formula & case & method & remark & shortest bond from adsorbate Pt to surface As [angstrom] & shortest bond from adsorbate C to surface Ga [angstrom] & maximum adsorption-induced Pt–C bond length change [angstrom] & largest change in d(C–C) from the free to the adsorbed molecule [angstrom] \\
\hline
Pt(MeCp)Me3 adsorbed on bare In0.5Ga0.5As(110) & adsorbed as the whole molecule, 0.69 per square nanometre & r²SCAN+rVV10 & partly dissociated, with a bond stretched by over 18%; the alloy is an ordered stand-in & 2.64 & 2.13 & 1.689 & 0.059 \\